Computed values

Calculations on a P-on-O substitution (P<sub>O</sub>) in cubic perovskite strontium ferrate(IV) (1 in every 24 substituted) with r²SCAN+rVV10 (remark: doubtful: it includes the strain energy of another functional's geometry) yield a substitution energy E<sub>sub</sub> of 3.02 eV. With DFT (r2SCAN), we obtain for In substituting for Ga (3-fold site) in BaMg2Ga6 (space group Immm) (1 in 24) a substitution energy E<sub>sub</sub> of 0.48 eV. With hybrid DFT (HSE06), we obtain for a Ga-on-Si substitution (Ga<sub>Si</sub>) in ordered Ge<sub>0.75</sub>Si<sub>0.25</sub>C (space group Pm) (1 in every 4 substituted) a substitution energy E<sub>sub</sub> of -0.07 eV. With DFT (r2SCAN), we obtain for a Na-on-Sr substitution (Na<sub>Sr</sub>) in strontium peroxide (space group Cmcm) (1 in every 16 substituted) a substitution energy E<sub>sub</sub> of 4.20 eV.